Compound; Symmetry; Functional; Result
tetragonal IrTaO4; I41md, no. 109; r2SCAN+rVV10; "density-of-states mass of the electrons 6.86 mₑ; density-of-states mass of the holes 2.01 mₑ; electrons' least distance to the next band, among the states near their edge 0.12 eV; electron mass in the lightest direction 1.49 mₑ; electron mass in the heaviest direction 2.94 mₑ; distance from the electrons' edge to the other spin's 0.00 eV"
Bi2SiO5; Cmc21; r2SCAN+rVV10; "density-of-states mass of the electrons 1.11 mₑ; density-of-states mass of the holes 2.33 mₑ; electrons' least distance to the next band, among the states near their edge 0.96 eV; electron mass in the lightest direction 0.39 mₑ; electron mass in the heaviest direction 6.50 mₑ; distance from the electrons' edge to the other spin's 0.00 eV"
RaGaAlSe4; P4/nbm; r2SCAN+rVV10, without spin-orbit coupling, at 300 K; "density-of-states mass of the electrons 0.35 mₑ; density-of-states mass of the holes 2.25 mₑ"
tetragonal NaGaTe2; I4/mcm, no. 140; r2SCAN+rVV10; "density-of-states mass of the electrons 0.22 mₑ; density-of-states mass of the holes 1.47 mₑ; electrons' least distance to the next band, among the states near their edge 2.78 eV; electron mass in the lightest direction 0.21 mₑ; electron mass in the heaviest direction 0.24 mₑ; distance from the electrons' edge to the other spin's 0.00 eV"